When Ga substituting for Zn in NiZnAl4 (space group I422) (1 in 4) is calculated with optB88-vdW (remark: doubtful: it includes the strain energy of another functional's geometry), the substitutional energy is 0.13 eV.

We ran PBEsol on Hf substituting for Nb in TiNbCuAl5 (space group P4/mmm) (1 in 4) and found that its substitutional energy is 0.14 eV.

When N substituting for O (next to 4 Sn) in SnGeO2 (space group P4/nmm) (1 in 16) is calculated with rev-vdW-DF2 (remark: doubtful), the substitutional energy is 4.02 eV.

When a Cs dopant on a K site in KNaMg2F6 (space group P4/mmm, tetragonal) (1 in 4) is calculated with PBE+D4, the substitutional energy is 0.59 eV.